Q: What does r²SCAN give for Ga-site Cu at the As core of the vacancy-type Frank partial dislocation in GaAs (gallium arsenide) in F$\bar{4}$3m (1/3⟨111⟩ partial dislocation, line along ⟨110⟩, fault in the (111) plane, core configuration of lowest energy found, periodic images of the defect 16.0 Å apart along the line)?
A: The nearest-neighbor distance of Cu at the dislocation core, charge state 0 is 2.36 Å, the Löwdin charge on Cu at the dislocation core in charge state 0 is 0.71 e, the core-centre distance of the minimum-energy site, charge 0 is 0.7 Å and the percentage excess in Voronoi volume, in the pristine core, at its preferred site in charge state 0 is 2.6 %.